Calculated properties

Crystal  Case  Functional  Remark  Diffusion barrier of the Cu_RuV_Ru pair along [2-1-10] [eV]  Diffusion barrier of the Cu_RuV_Ru pair along [01-10] [eV]
Cu diffusion along the coincidence interface of Ru(0001) with N-terminated wurtzite AlN(000-1)  4:3 supercell match, relative rotation 30°, with the strain (0.5% and 0.5%) applied to AlN  RPBE  the same calculation in r2SCAN missed its lab check; an idealized interface  2.12  2.12